{"formula": "TiSnO4", "sg": "Pmn21", "case": "(011)-oriented surface", "xc": "r2SCAN meta-GGA", "γ_surf [J m-2]": 1.24}
{"formula": "Np2Ni3Si5", "sg": "Ibam", "case": "(101)-oriented surface", "xc": "r2SCAN meta-GGA", "H adsorption energy (r2SCAN) [eV]": -0.26, "S adsorption energy (r2SCAN) [eV]": -1.57, "E_ads(H) − E_ads(S) (r2SCAN) [eV]": 1.32}